Simulation summary

[HSE06] monoclinic HfO2 [P21/c], Re on Hf's site, net spin 2 μB at charge -1 and 3 μB at charge -2 (remark: a lower electronic state was found; one charge is never the lowest (negative U); the spin is unsure; such energies were too low in their lab check): E_opt (vertical), electron photoionization to the conduction band from charge -2 = 2.89 eV
[optB88-vdW//r2SCAN+rVV10] bare Ru(0001), reaction SiH3(NiPr2) → SiH3* + NiPr2* (SiH3(NiPr2) = (diisopropylamino)silane) at a full inhibitor layer of butanethiol (bound by BuSH → C4H9S* + ½ H2; 5.7 per nm²), 1.57 nm² cell (remark: not checked against measurements; from a constrained structure, not a true saddle; the inhibitors move aside, over an unknown barrier): ΔE‡ relative to the separated reactants = 5.25 eV, barrier height measured from the adsorbed state = 5.77 eV, transition-state energy difference between the inhibited and uninhibited surfaces (inhibited − uninhibited, each at its best site) = 7.42 eV
[r2SCAN] Cu [#225], Ru_Cu–P_Cu defect pair, 108-site supercell, pair separation 2.33 Å, lattice-site separation 2.53 Å, 4 common host neighbors: excess relaxation volume of the pair over the two separated defects combined = -0.1 Å3, max. displacement of a matrix atom = 0.10 Å, net Bader charge of ruthenium = -0.21 e, shortest ruthenium-copper distance = 2.56 Å, off-centre shift of ruthenium relative to its lattice site = 0.13 Å, net Bader charge of phosphorus = -0.46 e
[PBEsol] brookite (TiO2)_8 cell with 1 O missing and 1 Mg occupying Ti positions, most favorable arrangement found, no external stress (remark: the same calculation in r2SCAN+rVV10 missed its lab check; these methods wrongly put other TiO2 phases below rutile; the brookite cell's phonons weren't tested): total energy with respect to the rutile phase = -46.8 meV per formula unit
[PBEsol] tetragonal ZrO2:Gd,Nb (P42/nmc, 12.5% Gd and 12.5% Nb relative to all cations), fully relaxed, single Zr24Gd4Nb4O64 SQS (remark: the same calculation in r2SCAN+rVV10 missed its lab check): energy relative to the polar orthorhombic Pca2_1 phase = -26.0 meV per formula unit
[CCSD(T)//ωB97X-D3(BJ)] gas-phase dissociative electron attachment e⁻ + SnH3Et → SnH2Et⁻ + H (remark: not checked against measurements): thermochemical threshold at 0 K = 1.44 eV
[HSE06] Σ29 (730)[001] symmetric tilt grain boundary in diamond-cubic Si (remark: not checked against measurements): work of separation = 2.71 J/m2
[r2SCAN] glassy In2O3, In atom (neighbours O at 2.09, 2.13, 2.15, 2.19, 2.24 and 2.47 Å; nearest metal In at 3.27 Å; 5.08 Å from the defect) at an O vacancy (charge +1; the missing O was bonded to 4 In; nearest metals In at 2.0 Å, In at 2.3 Å, In at 2.4 Å, In at 2.8 Å and In at 4.0 Å) (remark: not checked against measurements; a learned potential made the glass; it may ionize in a larger cell; this method's Ga and In couplings were 30 to 70% too small in two measured radicals; the isotropic part lacks core polarization; this form is never the stable one in HSE06): isotropic hyperfine parameter a for In-115 = 103 MHz, ¹¹⁵In hyperfine coupling tensor principal component (smallest in magnitude) = 98.0 MHz, intermediate-magnitude principal value of the ¹¹⁵In hyperfine tensor = 100 MHz, strongest principal hyperfine coupling to the indium-115 nucleus = 112 MHz
[r2SCAN+rVV10//rev-vdW-DF2] the reaction CH3N(C)CHCH2N(CH2)CH2* → CH3N(C)CHCH2* + CH2NCH2* on Al/Co-terminated CoAl(110) (remark: the same calculation in rev-vdW-DF2 missed its lab check; the slab's lower magnetic state isn't used): activation barrier relative to the adsorbed reactant = 1.10 eV
[transition-state theory on r2SCAN+rVV10] amorphous SiO2 with 4.1 F per nm², etch step (*O)2SiF2 + Cl(g) → (*O)SiClF2 + *O• (Cl• breaking the Si-O back bond, from the Si side; once the site has reacted with 1 HF), at a site where one Si atom starts bonded to F at 1.56, F at 1.57, O at 1.60, O at 1.60 Å, 1.45 nm² cell (remark: this method missed its lab check on barriers; one patch of a glass that a learned potential made; one site of one small amorphous model; semilocal DFT tends to lower or remove radicals' barriers; the surface is metastable, as it has a lower form; without the halogen atom's spin-orbit coupling): log10 r (r in s⁻¹ per free site) from the gas phase at 1 Torr, 25 °C = -11.6, log10 r (r in s⁻¹ per free site) from the gas phase at 1 Torr, 250 °C = -5.1, log10 r (r in s⁻¹ per free site) from the gas phase at 1 Torr, 600 °C = -1.5
[RPBE] Co [#225], interstitial C atom, ferromagnetic host, most favorable position, carbon adjacent to 6 cobalt atoms, supplied by CH4 giving off H2 (remark: this method missed its lab check on heats of solution): dissolution energy neglecting zero-point vibrations = 1.96 eV, ZPE-corrected solution energy = 1.43 eV
[r2SCAN] interstitial O2 in low-density a-InGaZnO4 (5.53 g/cm³), void-adjacent site where it sits as triplet O2 in charge state 0, one O not bonded to any metal, the other bonded to Zn at 2.28 Å (remark: a learned potential made the glass; not checked against measurements, and a related check on crystals missed; one site in one model): effective two-electron correlation energy (U_eff) = 0.39 eV
[rev-vdW-DF2] reaction tmm* → CH2C(CH)CH2* + H* on Si-terminated tetragonal WSi2(112), tmm: trimethylenemethane (remark: this method missed its lab check): activation barrier relative to the adsorbed reactant = 1.27 eV
[optB88-vdW//rev-vdW-DF2] reaction Ni(acac)* → Ni(CH3C(O)CHC(CH2)O)* + H* on Ni/Si-terminated NiSi(111), acac: acetylacetonate (remark: this method puts whole depositions too far uphill): reaction energy with each species adsorbed separately = -0.09 eV
[r2SCAN with HSE06 band edges] hexagonal La2O3 [#164], Pd atom occupying a La lattice site (remark: such peaks were too low in GaN): emission peak energy for radiative hole capture in charge state -3 = 2.06 eV
[r2SCAN+rVV10//rev-vdW-DF2] C(CH2CH3)CH2CH2CH2CH ring adsorbed on Rh(111) (remark: the same calculation in rev-vdW-DF2 missed its lab check; the slab's lower magnetic state isn't used): E_ads (negative if bound) = -1.82 eV, formation energy relative to CH4(g) and H2(g) = 4.84 eV